α-cristobalite SiO2(101) with 4.9 NH2 per nm², C atom (in C9H24HfN3; bonded to 3 H and C; one of 3 alike) of the adsorbed product of the step N-H* + Hf(NEtMe)4 → N-Hf(NEtMe)3* + HNEtMe, coverage 0.61 per nm² by r2SCAN ΔSCF on r2SCAN+rVV10 geometries (remark: not checked against measurements; one of several forms of this termination; the surface is metastable, as it has a lower form; the product may have lower forms) -> C 1s CLS (ref.: C bonded to 3 H and 1 C in gaseous Hf(NMeEt)4) -1.11 eV, initial-state part of the C 1s shift (relative to C bonded to 3 H and C in gaseous Hf(NEtMe)4) -0.41 eV, final-state (screening) part of the C 1s shift (relative to C bonded to 3 H and C in gaseous Hf(NEtMe)4) -0.70 eV
hydroxyl-covered (0001) face of alpha-Al₂O₃ bearing 15.3 bridged OH groups per square nanometre, C atom (in C4H12NSi; bonded to 3 H and C; one of 3 alike) of the adsorbed product of the step O-H* + SiH2(NHtBu)2 → O-SiH2(NHtBu)* + tBuNH2, at a coverage of 0.73/nm² by PBEsol ΔSCF on r2SCAN+rVV10 geometries (remark: not checked against measurements; the product may have lower forms) -> core-level C 1s binding-energy shift (relative to C bonded to 3 H and C in gaseous SiH2(NHtBu)2) -0.71 eV
p(2×1)-O/Mo(110) (0.5 ML, threefold hollow), C atom (in CH3S; bonded to 3 H and S) of reacted MeSH (split into CH3S (on Mo) and H (on Mo)), at a coverage of 0.89/nm² by PBEsol ΔSCF on r2SCAN+rVV10 geometries (remark: not checked against measurements; other products may be lower) -> core-level C 1s binding-energy shift (relative to C bonded to 3 H and S in gaseous MeSH, after adding the adsorbate-free surface's work function) -1.91 eV
bare Ru(0001) slab, C atom (bonded to H and 2 C, and to Ru of the surface; one of 3 alike) of intact adsorbed aniline, at a coverage of 0.99/nm² by r2SCAN ΔSCF on r2SCAN+rVV10 geometries (remark: not checked against measurements) -> ΔBE(C 1s) vs. C bonded to H and 2 C in C6H5NH2(g) (heavy-neighbor distances 1.39 and 1.40 Å, adsorbate-free surface work function added) -0.26 eV, initial-state part of the C 1s shift (relative to C bonded to H and 2 C in gaseous aniline, 1.39 and 1.40 Å from its heavy neighbours, after adding the adsorbate-free surface's work function) 2.35 eV, final-state (screening) part of the C 1s shift (relative to C bonded to H and 2 C in gaseous aniline, 1.39 and 1.40 Å from its heavy neighbours, after adding the adsorbate-free surface's work function) -2.61 eV
HfO₂(1̄11) (monoclinic, hydroxylated, 2.3 terminal OH nm⁻² + 2.3 bridging OH nm⁻²), C atom (in C12H14Hf; bonded to 3 H and C; 2.4 Å above the adsorbate-free surface's top heavy atom) of the adsorbed product of the step O-H* + O-Hf(MeCp)2(OMe)* → (O)2Hf(MeCp)2* + MeOH (earlier: Hf(MeCp)2Me(OMe) binds at O-H and loses Me as CH4), at a coverage of 0.76/nm² by HSE06 ΔSCF on r2SCAN+rVV10 geometries (remark: not checked against measurements; the product may have lower forms) -> core-level C 1s binding-energy shift (relative to C bonded to 3 H and C in gaseous Hf(MeCp)2Me(OMe)) -0.25 eV